{"compound": "W diffusion along the Σ7 (0001) twist grain boundary in hcp Ru", "method": "RPBE", "remark": "the same calculation in r2SCAN missed its lab check", "vacancy-mediated migration barrier of substitutional W on Ru sites along [3-1-20], as an W–vacancy pair [eV]": 1.57, "vacancy-mediated migration barrier of substitutional W on Ru sites along [-15-40], as an W–vacancy pair [eV]": 1.57}